DFT results

1. breakdown of CH3C(CH)(O)O already adsorbed on ruthenium (10-11) into CH3C(O)O* and CH*: rev-vdW-DF2 (remark: not checked against measurements) reaction energy for separately adsorbed reactants and products -1.42 eV